Computed values

Formula & Symmetry & Case & Method & Remark & Relative energy taking the Pm atomic ordering with 50% unlike-species pairs as zero [meV atom⁻¹] \\
\hline
Ga3Al5N8 & #1 & P1 ordering, 58% unlike pairs & r2SCAN+D3(BJ) & doubtful: it includes the strain energy of another functional's geometry & -5.325 \\
In3GaAl2N6 & Cm & - & hybrid DFT (HSE06) & doubtful: it includes the strain energy of another functional's geometry & 0.269 \\